Calculated properties

Calculations on BaCaAu2Ag2 (space group P-3m1) (at a pressure of 4 GPa) with r2SCAN yield a change in volume of -6.696 %.
With r2SCAN, we obtain for KNaTl2I4 (space group P2/m) a density of 4.870 g/cm³, a mean distance to the nearest neighbour of 3.407 Å, a lattice constant a of 8.461 Å, a lattice constant b of 4.873 Å, a lattice constant c of 8.562 Å and a β of the conventional cell of 109.1 °.
With HSE06, we obtain for LuFCl2 (space group C2/c) a calculated band gap of 6.5 eV.
Calculations on NaMgTeI (space group P3m1) with HSE06 yield a mean electron effective mass of 0.20 m_e.